{"compound": "the reaction H2* + Cl* → HCl* + H* on Ni/Si-terminated NiSi(111)", "method": "RPBE//rev-vdW-DF2", "remark": "not checked against measurements", "ΔE_r (each adsorbed species calculated separately) [eV]": 0.74}
{"compound": "amorphous Si₃N₄ with surface densities of 4.3 NH₂ and 4.3 NH per nm²", "system": "reaction N-H* + Ru(tmm)(CO)3 → N-Ru(CO)3(tmm·H)* (Ru(tmm)(CO)3 = tricarbonyl(trimethylenemethane)ruthenium) at a full inhibitor layer of CF3COOH (bound by CF3COOH + NH2* → C2O2F3* + NH3; 3.4 per nm²), simulation cell cross-section 1.16 nm²", "method": "rev-vdW-DF2//r2SCAN+rVV10", "remark": "not checked against measurements; from a constrained structure, not a true saddle; its edge-sharing tetrahedra may be unusually reactive; one patch of a glass that a learned potential made; the slab has a lower form; the true top may be higher", "saddle-point energy relative to the isolated reactants [eV]": 1.81, "E_a from the adsorbed state [eV]": 2.22, "transition-state energy difference between the inhibited and uninhibited surfaces (inhibited − uninhibited, each at its best site) [eV]": 1.42}
{"compound": "cobalt disilicide (CoSi₂)", "space_group": "No. 225", "system": "freestanding 1.24 nm thick membrane with (100) surface orientation, made, atomic layers: 9, termination: Si on both faces", "method": "PBEsol on rescaled r2SCAN geometries", "remark": "not checked against measurements", "per-atom excess energy E_exc vs. bulk (0 K, extra atoms vs. diamond Si) [eV atom⁻¹]": 0.226, "surface energy per nominal area at 0 K (excess atoms referenced to diamond-cubic Si) [J/m2]": 1.80}
{"compound": "Al(acac)(CH₃)₂ on the Al/Co-terminated CoAl(110) surface", "system": "acac: acetylacetonate", "method": "rev-vdW-DF2", "change in zero-point vibrational energy (ZPVE) upon adsorption [eV]": -0.05, "sum of net atomic Bader charges over the adsorbate [e]": -1.31, "work-function difference between the surface with and without the adsorbate, one adsorbate per 1.6 nm² [eV]": -0.55, "upper end of the adsorbate's harmonic vibrational spectrum [1/cm]": 3023}
{"compound": "one Cs atom on free-standing graphene with a six-atom hole (one ring) whose 6 rim atoms each carry one F", "method": "rev-vdW-DF2 on r2SCAN+rVV10 geometries", "remark": "not checked against measurements", "through-plane migration barrier across the sheet from the landing site [eV]": 3.20}
{"compound": "wurtzite AlN with Mg on 16.7% of the cation sites and Ti on 16.7% of the cation sites", "system": "stress-free, one quasi-random Al32Mg8Ti8N48 cell", "method": "DFT-LDA", "remark": "the same calculation in HSE06 missed its lab check", "calculated band gap (counting any defect levels) [eV]": 1.5}
{"compound": "h-BN", "space_group": "P63/mmc", "system": "vacancy of N next to interstitial H, at the measured lattice, charge -1, spin 1/2, about Cs symmetry", "method": "DD-PBE0 on HSE06 geometries", "net spin magnetization summed over all B sites [electrons]": 0.86, "net spin magnetization summed over all H sites [electrons]": 0.04, "net spin magnetization summed over all N sites [electrons]": 0.10}
{"compound": "Sc(C₂H₄)Cl₂* dissociation into ScCl₂* and C₂H₄* on the Al₃Sc(111) surface", "method": "non-spin-polarized r2SCAN+rVV10//rev-vdW-DF2 in VASP", "remark": "the same calculation in rev-vdW-DF2 missed its lab check; these minima needn't be the lowest", "forward barrier height from the neighbouring reactant-side minimum to the transition state [eV]": 0.409, "reverse activation barrier from the local minimum immediately after the transition state [eV]": 0.029}
{"compound": "m-HfO₂(010) with TiN(001) top and bottom electrodes and 3.7 additional O atoms per nm²", "system": "O atom (bonded to 1 Al at 1.87 Å, 2 Hf at 2.08 to 2.56 Å and 1 Ti at 2.08 Å; bonded to the added Al; 2.0 Å into the monoclinic HfO2(010) from the electrode's outer plane) at Al on N's site (2.4 Å into the monoclinic HfO2(010) from the electrode's outer plane) in a stack", "method": "LAK ΔSCF on r2SCAN geometries", "remark": "atoms' shifts narrowly missed their lab check; one small model of the interface; includes a wider rearrangement of the stack; atoms move off their sites", "ΔE_B(O 1s) relative to the same atom in the defect-free system [eV]": 0.86}
{"compound": "Pb-doped m-Hf₀.₅Zr₀.₅O₂ (P21/c), 3.12 cat% Pb, with 1.56% compensating O vacancies", "system": "unstressed, disorder represented by a single Zr₁₆Hf₁₅PbO₆₃ quasirandom cell", "method": "DFT (PBEsol)", "remark": "not checked against measurements", "calculated band gap (counting any defect levels) [eV]": 2.9}
{"compound": "bare anatase TiO₂(101) slab", "system": "ordered monolayer of the alcohol C4H10O (R-OH → RO* + H*, R = butyl, H* on a surface anion), Γ = 2.58 molecules nm⁻², 1/cell", "method": "rev-vdW-DF2", "remark": "this kind of calculation missed its lab check; such changes were mostly too negative; protons moved, so the layer isn't quite the equation's product", "work function change upon coating (vacuum level shift, no band bending) [eV]": -1.86}
{"compound": "a-Al₂O₃ with an OH site density of 7.2 sites/nm²", "system": "reaction O-H* + SiH2Cl2 → O-SiH2Cl* + HCl, simulation cell cross-section 1.11 nm²", "method": "ωB97M-V//r2SCAN+rVV10", "remark": "r2SCAN+rVV10 missed its lab check on barriers; one patch of a glass that a learned potential made; other bonds change too; the saddle covers only part of the step; the slab has a lower form", "saddle-point energy relative to the isolated reactants [eV]": -0.97}
{"compound": "Ir(cyclo[C(CHCH3)CHCHCHCH]) adsorbed on Ir(111) precovered with 5.8 O per nm²", "system": "cell cross-section 1.03 nm^2", "method": "RPBE//rev-vdW-DF2", "remark": "the same calculation in rev-vdW-DF2 missed its lab check on clean surfaces", "formation energy w.r.t. Ir(s) + CH₄(g) + H₂(g) [eV]": 8.94, "adsorption energy penalty vs. the clean surface (positive = weaker binding) [eV]": 0.35}
{"compound": "the aqueous cleavage of the Al-O bond of Al(OH)2(H2O)-OSi(OH)3 (a cluster model of a silicate of Al) by oxalic acid", "system": "3 further explicit waters, etchant at 1 mol/L, a path on which the metal first binds the new group", "method": "r2SCAN-D4/SMD//B3LYP-D4", "remark": "this method missed its lab check; the change with temperature is unreliable; the metal has fewer neighbors than in many solids, so may react far more easily than its film; the metal may hold too few waters; ωB97M-V's barriers on metals are below measured ones; forms with a further bridge, which can be much lower, were left out", "log10 k (Eyring, per bond, k in s⁻¹, 80 °C, 1 M etchant)": 4.7}
{"compound": "bare W(110) slab", "system": "reaction [S]* + Mo(NtBu)2(NMe2)2 → NMe2* + [S]Mo(NtBu)2(NMe2)* (Mo(NtBu)2(NMe2)2 = bis(tert-butylimido)bis(dimethylamido)molybdenum) at a full inhibitor layer of butanethiol (bound by BuSH → C4H9* + S* + ½ H2; 2.7 per nm²), 1.48 nm² surface unit cell, gas-phase pressure of 10 Pa", "method": "transition-state theory on optB88-vdW//r2SCAN+rVV10", "remark": "not checked against measurements; an unconfirmed saddle; with estimated vibrations", "log10(k/s⁻¹) from the adsorbed state at 250 °C": -5.1}
{"compound": "diamond cubic elemental silicon", "system": "substitutional vanadium atom, -1 charge state, spin-1, nearly tetrahedral (T_d)", "method": "HSE06 hybrid DFT", "net spin magnetization summed over all Si sites [electrons]": -0.24, "net spin magnetization summed over all V sites [electrons]": 2.23}